Calculated properties

Task: estimate the DFT-PBEsol result for Ir₄FeLa₂Ge₃ (P4̄m2) (remark: not the ground state).
Answer: volume 18.0 Å³ per atom

Task: estimate the MS1 result for AlGa₂B₂As₅ (P1).
Answer: directional harmonic mean hole mass ⟨1/mh*⟩⁻¹ 0.224 m_0

Q: What does rSCAN give for YS (F-43m) (remark: doubtful: it includes the strain energy of another functional's geometry)?
A: The energy difference ΔE vs. the rock salt (B1) structure is 424.0 meV per atom.

Q: What does rev-vdW-DF2 give for AgS₂TaO₇ (Cmcm) ((100) plane strained biaxially by +1.6%)?
A: The directional harmonic mean hole mass ⟨1/mh*⟩⁻¹ is 4.312 m_0, the ΔE vs. the undeformed cell is 2.396 meV per atom and the mean biaxial stress (tension positive) is 1.973 GPa.